## PtCuTe4 (platinum copper telluride) [No. 10]
DFT-LDA results
N(E) within ~0.4 eV of E_F: 0.495 states/eV per atom